Calculated properties

At the PBEsol (partly with r2SCAN force constants) + T-matrix level, a vanadium atom occupying a Ga lattice site in indium gallium zinc oxide (R3m, No. 160) (ordered approximant, net defect charge +2 e) (remark: not checked against measurements; the defect's scattering is probably a little low; a charged defect's resonance can depend on the cell's size; the real, disordered material conducts heat much less well) shows a frequency of the lowest phonon-scattering resonance, sharp or broad, determined from scattering phase shifts of 4.8 THz.
According to PBEsol (partly with r2SCAN force constants) + T-matrix, a Li atom occupying a Ga lattice site in α-gallium nitride (uncharged, 2 unpaired e⁻) (remark: not checked against measurements; leaves out scattering by the defect's spin or reorientation; the change in the bonds probably reaches beyond the atoms calculated; from a small supercell, whose images affect the defect strongly; sensitive to a small gap between the defect's levels) has a frequency of the lowest phonon-scattering resonance, sharp or broad, determined from scattering phase shifts of 4.3 THz.
At the HSE06 (partly with r2SCAN force constants) + T-matrix level, the H interstitial in 4H-silicon carbide (P6_3mc, No. 186) (polytype 4H, total charge Q = +1) (remark: not checked against measurements; the defect's scattering is probably a little low; a charged defect's resonance can depend on the cell's size; rough, as an atom is too loosely held to be harmonic) shows a frequency of the lowest phonon-scattering resonance, sharp or broad, determined from scattering phase shifts of 4.1 THz.
At the HSE06 (partly with r2SCAN force constants) + T-matrix level, the N interstitial in zinc-blende gallium arsenide (F-43m, No. 216) (q = -1) (remark: not checked against measurements; the defect's scattering is probably a little low; a charged defect's resonance can depend on the cell's size; from a small supercell, whose images affect the defect strongly; rough, as an atom is too loosely held to be harmonic) shows a frequency of the lowest phonon-scattering resonance, sharp or broad, determined from scattering phase shifts of 1.5 THz.
At the r2SCAN + T-matrix level, a Zn atom occupying an In lattice site in cubic indium(III) oxide (C2-symmetric In site, charge +3, 2 unpaired electrons) (remark: not checked against measurements; the defect's scattering is probably a little low; a charged defect's resonance can depend on the cell's size; leaves out scattering by the defect's spin or reorientation; rough, as an atom is too loosely held to be harmonic; sensitive to a small gap between the defect's levels) shows a frequency of the lowest phonon-scattering resonance, sharp or broad, determined from scattering phase shifts of 0.87 THz.
According to r2SCAN + T-matrix, a Mo atom occupying an Al lattice site in w-aluminum nitride (charge state +1, 2 unpaired electrons) (remark: not checked against measurements; the defect's scattering is probably a little low; a charged defect's resonance can depend on the cell's size; leaves out scattering by the defect's spin or reorientation) has a frequency of the lowest phonon-scattering resonance, sharp or broad, determined from scattering phase shifts of 3.1 THz.
At the r2SCAN + T-matrix level, Cl on As's site in cubic BAs (F-43m) (neutral, 2 unpaired electrons) (remark: not checked against measurements; leaves out scattering by the defect's spin or reorientation) shows a frequency of the lowest phonon-scattering resonance, sharp or broad, determined from scattering phase shifts of 3.6 THz.
At the PBEsol (partly with r2SCAN force constants) + T-matrix level, the Al interstitial in monoclinic gallium(III) oxide (q = +3) (remark: not checked against measurements; the defect's scattering is probably a little low; a charged defect's resonance can depend on the cell's size) shows a frequency of the lowest phonon-scattering resonance, sharp or broad, determined from scattering phase shifts of 2.6 THz.
According to r2SCAN + T-matrix, H on N's site in BN (F-43m) (charge -2, H relaxed off the site, like an interstitial beside a vacancy) (remark: not checked against measurements; the defect's scattering is probably a little low; a charged defect's resonance can depend on the cell's size) has a frequency of the lowest phonon-scattering resonance, sharp or broad, determined from scattering phase shifts of 14 THz.
At the HSE06 (partly with r2SCAN force constants) + T-matrix level, a Fe atom occupying a Sn lattice site in rutile tin dioxide (P4_2/mnm, No. 136) (charge state +1, 3 unpaired electrons) (remark: not checked against measurements; the defect's scattering is probably a little low; a charged defect's resonance can depend on the cell's size; leaves out scattering by the defect's spin or reorientation; the change in the bonds probably reaches beyond the atoms calculated) shows a frequency of the lowest phonon-scattering resonance, sharp or broad, determined from scattering phase shifts of 4.7 THz.
At the r2SCAN + T-matrix level, Re on C's site in C (Fd-3m) (charge -1) (remark: not checked against measurements) shows a frequency of the lowest phonon-scattering resonance, sharp or broad, determined from scattering phase shifts of 5.0 THz.
At the HSE06 (partly with r2SCAN force constants) + T-matrix level, a Ga atom occupying an Al lattice site in alpha-aluminum oxide (neutral charge state) (remark: not checked against measurements) shows a frequency of the lowest phonon-scattering resonance, sharp or broad, determined from scattering phase shifts of 5.9 THz.
At the HSE06 (partly with r2SCAN force constants) + T-matrix level, an As atom occupying an O lattice site in wurtzite zinc oxide (electrically neutral, paramagnetic with 1 unpaired e⁻) (remark: not checked against measurements; leaves out scattering by the defect's spin or reorientation) shows a frequency of the lowest phonon-scattering resonance, sharp or broad, determined from scattering phase shifts of 1.9 THz.
At the PBEsol (partly with r2SCAN force constants) + T-matrix level, a H atom occupying an O lattice site in wurtzite beryllium oxide (-1 charge state, H relaxes to an interstitial-like position next to the vacated site) (remark: not checked against measurements; the defect's scattering is probably a little low; a charged defect's resonance can depend on the cell's size) shows a frequency of the lowest phonon-scattering resonance, sharp or broad, determined from scattering phase shifts of 8.1 THz.